Computed values

* β-Si$_3$N$_4$ (0001) surface with NH$_2$ and NH densities of 6.0 and 6.0 nm⁻², respectively, reaction N-SiH2(NHtBu)* + NH2 → N-SiH(NH2)(NHtBu)* + H (ligand's substitution by a radical; following N-H* + SiH2(NHtBu)2 → N-SiH2(NHtBu)* + tBuNH2; the grafted Si is bonded to one NH of the surface), cell cross-section 1.50 nm² parallel to the surface: HSE06-D3(BJ)//r2SCAN+rVV10 (remark: not checked against measurements) overall reaction energy, from separated reactants to separated products -0.82 eV
* the reaction AlH2Cl* → AlH2* + Cl* on Al/Cu-terminated η2-CuAl(001) (axes b < c < a): optB88-vdW//rev-vdW-DF2 (remark: this method puts whole depositions too far uphill) energy change of the surface reaction, each species adsorbed on its own 0.00 eV
* reaction N2H4* → 2 NH2* on Ir(211) precovered with 1.6 (MeCp) per nm², 1.82 nm² of surface per periodic cell: r2SCAN+rVV10//rev-vdW-DF2 (remark: not checked against measurements) energy change of the surface reaction, each species adsorbed on its own -2.64 eV
* amorphous-phase La$_2$O$_3$, reaction La-O + NH3 → La-NH2 + H-O of one molecule with one La-O bond, one La–O bond (2.55 Å, chosen for a low saddle-point energy), La under attack 6-fold coordinated by O, leaving O 4-fold by La at 89°, 94° and 122° to the bond: rev-vdW-DF2 on r2SCAN+rVV10 geometries (remark: the same calculation in r2SCAN+rVV10 missed its lab check on reaction energies; a learned potential made the glass; other bonds change too; the search is unsure in glasses with a metal; the attacked bond doesn't fully break) net reaction energy E$_{rxn}$ (reference: molecule in vacuum and empty glass matrix, negative values favorable) -0.14 eV